{"formula": "aqueous cleavage of the Si-O bond of Si(CH3)3-OSiH3 (a cluster model of a low-k organosilicate) by HF with acetic acid", "case": "adduct-free direct pathway, 1 M etchant as a preformed complex, 3 added explicit waters", "xc": "ωB97M-V/C-PCM//B3LYP-D4", "remark": "this method missed its lab check", "Gibbs free energy of association of the separated reactants into the reactant complex at 25 °C [kJ/mol]": 32.0}
{"formula": "non-crystalline In–Ga–Zn oxide with [In]:[Ga]:[Zn] = 2:3:1", "case": "O atom (bonded to 1 In and 2 Ga; to 1 In, 1 Ga and 1 Zn without the defect; 2.62 Å from the defect) at interstitial H (charge -1; as H on metal; nearest metals Zn at 1.6 Å, Ga at 1.7 Å, Ga at 3.2 Å, Ga at 3.5 Å and Zn at 3.6 Å)", "xc": "HSE06 on r2SCAN geometries", "remark": "such values missed their lab check; a learned potential made the glass; usually not the lowest form at this charge", "NQCC C_Q for ¹⁷O [MHz]": 4.92}
{"formula": "theta-alumina", "case": "nitrogen incorporated on the oxygen sublattice next to fluorine incorporated on the oxygen sublattice, charge -1, spin 1/2, on the O site with 3 Al at a mean 1.83 Å and the O site with 4 Al at a mean 1.93 Å, about C1 symmetry, nucleus: F with 2 Al at 1.82 to 1.89 Å, part of the defect, 1.82 Å from the atom with the most spin", "xc": "PBEsol on HSE06 geometries", "remark": "this charge is never the stable one; in a test radical the isotropic part was over 25% off the all-electron value", "isotropic part of the fluorine-19 hyperfine coupling [MHz]": 949, "¹⁹F axial hyperfine parameter (A∥ − a_iso)/2 [MHz]": 42.3}
{"formula": "diamond cubic silicon", "sg": "No. 227", "case": "substitutional selenium impurity next to a substitutional gold impurity, total magnetic moment 2 μB for q = +1 and 1 μB for q = 0", "xc": "HISS", "remark": "the spin is unsure", "configuration-coordinate difference ΔQ between the q = +1 and q = 0 equilibrium geometries [amu^½ Å]": 2.52, "max. atomic displacement, +1/0 [angstrom]": 0.13}
{"formula": "amorphous Ga-Zn oxide (Ga:Zn = 1:5)", "case": "Zn atom (bonded to 4 O; 2.99 Å from the defect) at an O vacancy (charge +2; the missing O was bonded to 1 Ga and 2 Zn; nearest metals Zn at 2.0 Å, Zn at 2.7 Å, Ga at 2.7 Å, Zn at 2.8 Å and Zn at 3.0 Å)", "xc": "LAK on r2SCAN geometries", "remark": "such values missed their lab check; a learned potential made the glass; includes a lasting rearrangement of the glass; the sign means little, as η is near 1", "C_Q (e²qQ/h) of ⁶⁷Zn [MHz]": -11.2}
{"formula": "O at an interstitial site in amorphous In-Ga oxide (In:Ga = 1:5 at. ratio)", "xc": "HSE06 (relaxed in HSE06)", "remark": "a learned potential made the glass; not checked against measurements, and a related check on crystals missed", "configurational standard deviation over sites of the effective U [eV]": 0.33}
{"formula": "amorphous InGaZnO4", "case": "O atom (bonded to 2 Ga and 1 Zn; 3.02 Å from the defect) at an O vacancy (charge +2; the missing O was bonded to 1 In, 1 Ga and 2 Zn; nearest metals Zn at 1.9 Å, Ga at 2.0 Å, Zn at 2.4 Å, In at 2.5 Å and Ga at 3.2 Å)", "xc": "HSE06 on r2SCAN geometries", "remark": "such values missed their lab check; a learned potential made the glass", "NQCC C_Q for ¹⁷O [MHz]": 6.44}
{"formula": "reaction Al(CH3CH(CH2)CH3)3* → Al(CH3CH(CH2)CH3)2* + CH3CH(CH2)CH3* on Al-terminated RuAl(100) precovered with 6.2 CO per nm²", "case": "periodic surface cell of 1.61 square nanometres", "xc": "optB88-vdW//rev-vdW-DF2", "remark": "the same calculation in rev-vdW-DF2 missed its lab check on clean surfaces' barriers; the barrier may be far too high, as the path may not begin at the reactant's lowest pose; the layer rearranges into a higher form than its reference, and a lower one may exist; the clean surface was searched harder than the layer; only an estimate, as no saddle converged; it binds differently on the clean surface", "transition-state destabilization relative to the clean surface, both energies referenced to the gas (positive = less stable) [eV]": 0.59}
{"formula": "non-crystalline In–Ga–Zn oxide with [In]:[Ga]:[Zn] = 4:1:1", "case": "O atom (bonded to 1 In and 2 Ga; 2.60 Å from the defect) at interstitial H (charge +1; as a hydroxyl; nearest metals Ga at 2.7 Å, Ga at 2.7 Å, In at 2.8 Å, In at 2.8 Å and In at 3.0 Å)", "xc": "r2SCAN", "remark": "not checked against measurements; a learned potential made the glass; without the cell's charged background, about 0.2 eV higher per unit of positive charge; with the core hole its sign may differ", "O 1s binding energy shift in the initial-state approximation, relative to the O mean in the pristine film [eV]": 0.31, "initial-state ΔBE(O 1s) vs. the same atom without the defect [eV]": 0.06}
{"formula": "Ir", "sg": "Fm-3m", "case": "Bi migration by the vacancy mechanism, on Ir's site, paired with a vacancy of Ir", "xc": "RPBE on r2SCAN geometries", "remark": "the same calculation in r2SCAN missed its lab check on differences between solutes", "Ea for diffusion, equilibrium cv [eV]": 3.16, "Q at fixed vacancy concentration [eV]": 1.68}
{"formula": "hexagonal lanthanum oxide", "sg": "No. 164", "case": "nickel incorporated on the lanthanum sublattice, charge -2, spin 1/2, about C1 symmetry, nucleus: La with 7 O at 2.37 to 2.75 Å, 4.63 Å from the atom with the most spin", "xc": "r2SCAN on HSE06 geometries", "remark": "hardly checked against measurements for such a metal; the isotropic part lacks core polarization", "isotropic hyperfine constant a_iso of ¹³⁹La [MHz]": 17.8, "anisotropic ¹³⁹La hyperfine coupling constant b (A∥ = a + 2b) [MHz]": 2.71}
{"formula": "first-formed intermediate in the aqueous reaction of HF₂⁻ with the Ta₂O₅ model cluster TaO(OH)₂-OTaO(OH)₂ that breaks the tantalum–oxygen bond", "case": "1 further explicit water, etchant at 1 mol/L, a path on which the metal first binds the new group; at this point: with the bond whole and a new group other than water on the metal", "xc": "B3LYP-D4/C-PCM", "Ta–O distance to the leaving group [angstrom]": 1.900, "interatomic distance between Ta and F in the new bond [angstrom]": 1.975, "angle between the newly bound group and the leaving group at the reaction center [degrees]": 177}
{"formula": "reaction NO* → N* + O* on Sc/Si-terminated ScSi(010) (axes c < a < b)", "xc": "harmonic transition-state theory on RPBE//rev-vdW-DF2", "log10 of the site-normalized backward rate constant in s⁻¹ at unit coverages, 300 °C": -8.3}
{"formula": "hexagonal gallium nitride", "case": "manganese incorporated on the gallium sublattice next to fluorine incorporated on the nitrogen sublattice, charge +2, Cs symmetry, atom: the defect's F, with 3 Ga and 1 Mn as neighbours", "xc": "RPBE at r2SCAN's lattice", "highest local vibrational mode (LVM) frequency with only this atom allowed to move [cm-1]": 253}
{"formula": "zincblende cadmium telluride", "sg": "No. 216", "case": "phosphorus incorporated on the cadmium sublattice", "xc": "DD-RSH-CAM", "remark": "a lower state may be missing", "0–0 transition energy for hole capture starting from charge state 0 [eV]": 1.34, "reorganization energy for hole capture by the q = 0 defect [eV]": 0.86, "mean phonon energy of the q → q + 1 hole-capture transition with q = 0 [meV]": 16, "lower bound on the Huang–Rhys factor S for hole capture in charge state 0": 54.5, "classical activation barrier to radiationless hole capture at a centre of charge 0 [eV]": 0.07}
{"formula": "silver", "sg": "No. 225", "case": "unsupported (111) film with a thickness of 1.19 nm, made, 5-atomic-layer slab, ordered F adsorption on the top side at a coverage of 6.9 × 10¹⁴ atoms/cm²", "xc": "r2SCAN", "optimized spacing between layers 1 and 2, counted from the top surface [angstrom]": 2.329, "optimized spacing between layers 2 and 3, counted from the top surface [angstrom]": 2.374, "optimized spacing between layers 3 and 4, counted from the top surface [angstrom]": 2.368}
{"formula": "initially unpassivated rhodium (100) surface with hydrogen adsorbed to an areal density of 27.9 atoms/nm²", "case": "in-plane supercell area: 1.15 nm2", "xc": "r2SCAN+rVV10", "remark": "its electronic state is in doubt; r2SCAN+rVV10's magnetism here may be an artefact; this method missed its lab check on level shifts", "surface work function [eV]": 4.98, "change in work function from the unmodified surface [eV]": -0.22}
{"formula": "a-In-Ga-O (cation ratio In:Ga = 1:1)", "case": "Ga atom (with a share of the trapped electrons; neighbours O at 1.90, 1.90 and 2.00 Å; nearest metal Ga at 2.55 Å; 1.46 Å from the defect) at an O vacancy (charge 0; the missing O was bonded to 1 In and 2 Ga; nearest metals Ga at 1.5 Å, Ga at 1.7 Å, In at 2.3 Å, In at 3.5 Å and In at 3.6 Å)", "xc": "HSE06 ΔSCF on r2SCAN geometries", "remark": "not checked against measurements; a learned potential made the glass", "core-electron binding energy shift ΔCEBE of Ga 2p from the Ga mean in the defect-free film [eV]": -0.64}
{"formula": "ruthenium", "sg": "No. 194", "case": "P adatom on the (0001) surface, unreconstructed, B step (close-packed, triangular microfacet) on vicinal (01-19), mean terrace width 10.5 Å, alternating A and B steps, one P per 8.1 Å of step, P at the step bonded to 1 Ru of the step foot, 2 Ru of the terrace and 2 Ru of the step edge", "xc": "PBEsol", "remark": "converged only to about 0.04 eV", "WF shift vs. the pristine surface [eV]": 0.06}
{"formula": "beta-gallium oxide", "case": "iridium incorporated on the gallium sublattice, charge +2, spin 1, on the Ga site with 6 O at a mean 2.00 Å, about Cs symmetry, nucleus: O with 1 Ir at 1.91 Å and 2 Ga at 1.92 Å, 1.91 Å from the atom with the most spin", "xc": "r2SCAN on HSE06 geometries", "remark": "in a test radical the isotropic part was over 25% off the all-electron value", "¹⁷O hyperfine coupling (Axx + Ayy + Azz)/3 [MHz]": -16.0, "anisotropic ¹⁷O hyperfine coupling constant b (A∥ = a + 2b) [MHz]": -12.0}
{"formula": "Si3N4 on Si(001)", "case": "Si atom (bonded to 3 Si at 2.33 to 2.38 Å; 2.3 Å from the defect's centre; 2.6 Å into the Si from the interface) at interstitial H (charge -1; 1.0 Å into the Si from the interface) in a stack", "xc": "r2SCAN ΔSCF on HSE06 geometries", "remark": "atoms' shifts narrowly missed their lab check; one small model of the interface; the frozen core made Si's shifts 12% too large in test molecules", "ΔEB(Si 2p) referenced to the mean EB inside the Si without the defect [eV]": -1.22}
{"formula": "amorphous In-Ga-Zn oxide (In:Ga:Zn = 1:4:1)", "case": "O atom (bonded to 3 Ga; 1.99 Å from the defect) at an O vacancy holding one H (charge -1; as H on metal; the missing O was bonded to 1 In and 3 Ga; nearest metals Ga at 1.8 Å, Ga at 2.0 Å, In at 2.5 Å, Ga at 2.5 Å and Ga at 3.1 Å)", "xc": "HSE06 on r2SCAN geometries", "remark": "such values missed their lab check; a learned potential made the glass; metals trap two of the electrons, and in HSE06 such forms are almost never as stable as charge +1", "NQCC C_Q for ¹⁷O [MHz]": 5.33}
{"formula": "amorphous In-Ga-Zn oxide (In:Ga:Zn = 10:1:1)", "case": "O atom (bonded to 3 In at 2.09 to 2.21 Å), defect-free, quenched sample 7", "xc": "LAK on r2SCAN geometries", "remark": "such values missed their lab check; a learned potential made the glass", "NQCC C_Q for ¹⁷O [MHz]": -2.70}
{"formula": "fluorinated (-111) surface of monoclinic HfO₂ with 18.3 F atoms per nm²", "case": "reaction Hf(tfac)3* + F* + Htfac(g) → Hf(tfac)4* + HF(g) (tfac = trifluoroacetylacetonate) at a top Hf atom (originally bonded to 6 F; already out on the surface, 6.3 Å from its lattice site), 1.31 nm² cell of a rebuilt version of the surface", "xc": "ωB97M-V//r2SCAN+rVV10", "remark": "not checked against measurements; a state may be metastable; crowded by its periodic images; includes a rearrangement of the surface; the surface has many rebuilt forms, and lower ones may exist; the surface is metastable, as it has a lower form", "ligand-uptake reaction energy [eV]": -0.12}
{"formula": "clean rutile TiO₂ (110) surface", "case": "ordered monolayer of the alcohol C4H10O (R-OH → RO* + H*, R = butyl, H* on a surface anion)", "xc": "rev-vdW-DF2", "remark": "this kind of calculation missed its lab check; sensitive to the slab's thickness; at one density or more, not every molecule is bonded to the surface; at one density or more, protons moved, so the layer isn't quite the equation's product", "surface density that minimises the energy per adsorbed molecule (2.61, 3.49 and 5.23 compared) [molecules/nm²]": 3.49}
{"formula": "clean (110) face of GaAs", "case": "reaction Si2H6(g) → SiH3* + SiH3* (dissociative adsorption; SiH3 goes to the Ga atom and SiH3 to the As atom) at two bonded surface atoms (bare Ga and bare As), 1.35 nm² simulation cell", "xc": "r2SCAN+rVV10", "R(Si-Ga) in the transition-state geometry, new bond [angstrom]": 2.75, "R(Si-As) in the transition-state geometry, new bond [angstrom]": 2.48, "TS bond length of the Si–Si bond that is cleaved [angstrom]": 2.62, "lower bound on the TS imaginary frequency [cm-1]": 175}
{"formula": "a-In-Ga-O (cation ratio In:Ga = 3:1)", "case": "O atom (bonded to 3 In and 1 Ga; 3.74 Å from the defect) at interstitial H (charge +1; as a hydroxyl; nearest metals In at 2.6 Å, In at 2.6 Å, In at 2.6 Å, In at 2.8 Å and In at 3.2 Å)", "xc": "r2SCAN", "remark": "such values missed their lab check; a learned potential made the glass; includes a lasting rearrangement of the glass", "NQCC C_Q for ¹⁷O [MHz]": 2.57, "EFG tensor asymmetry": 0.81}
{"formula": "clean Ge(100)-p(2×2) surface with asymmetric dimers", "case": "Cl atom (in Cl5Si2; bonded to Si; Cl-Si 2.07 Å; one of 4 alike) of reacted Si2Cl6 (split into Cl5Si2 (on Ge) and Cl (on Ge)), θ = 0.78 nm⁻²", "xc": "r2SCAN ΔSCF on r2SCAN+rVV10 geometries", "remark": "not checked against measurements; other products may be lower", "Cl 2p3/2 XPS chemical shift referenced to the Cl atom bonded to Si in the free Si₂Cl₆ molecule [eV]": -1.95, "Cl 2p3/2 BE shift, initial-state part (reference: Cl bonded to Si in gas-phase Si₂Cl₆) [eV]": -0.15, "final-state effect on the Cl 2p3/2 core-electron binding energy shift from Cl bonded to Si in gaseous Si₂Cl₆ [eV]": -1.80}
{"formula": "fluorinated monoclinic ZrO2(-111), with 18.0 F per nm²", "case": "band of the Zr-F stretch of F bonded to two Zr (mixed with the antisymmetric Zr-F stretch of F bonded to three Zr; the higher in wavenumber of 2 such; 8 modes per cell), 1.3 nm² cell", "xc": "PBEsol", "remark": "not checked against measurements; less sure, as it couples to atoms that were held", "IR intensity per cell with the field normal to the surface [km/mol]": 59}
{"formula": "amorphous Y2Si2O7", "case": "reaction Si-O + NH3 → Si-NH2 + H-O of one molecule with one Si-O bond, at one 1.64 Å bond picked as typical, with the attacked Si bonded to 4 O, and the leaving O to 2 Si and 1 Y at angles of 101° and 121° to the bond", "xc": "transition-state theory on r2SCAN+rVV10", "remark": "not checked against measurements; a learned potential made the glass; other bonds change too; may be several orders of magnitude too high; the search is unsure in glasses with a metal; the highest of 2 saddles; rough, as the saddle's unstable mode wasn't resolved; includes a lasting rearrangement of the glass; no tunnelling or back reaction", "log10 of the rate in s⁻¹, normalized per bond, at the equilibrium gas loading for 1 bar and 25 °C": -37.5}
{"formula": "(0001) surface of AlN, three quarters of its topmost aluminum atoms capped by OH and the remainder by H₂O, following adsorption of 2.0 HF per square nanometer", "case": "removal of one surface atom as NH3(g), in-plane supercell area: 1.00 nm2", "xc": "r2SCAN+rVV10", "remark": "not checked against measurements; a rebuilt layer, which a real surface needn't reach; an upper bound; the polar slab has an unscreened field; the starting surface has a lower form", "E_rem, lowest value among the sites found, any ligands sourced from the surface [eV]": 0.45}
{"formula": "silicon nitride", "case": "N primary knock-on atom (PKA), β-Si₃N₄-type, C3-axis site, 3 Si neighbours, 182-atom cell, 0 K, knock-on aimed about 3° off one bond, toward its partner, 3° from the nearest bonded-neighbour direction, 87° to the c axis, miss distance 0.1 Å to the Si atom 1.7 Å ahead, single run at 51.4 eV recoil energy", "xc": "RPBE on r2SCAN geometries", "remark": "not checked against measurements", "highest potential energy of any trajectory frame, referenced to the ideal crystal [eV]": 38.61}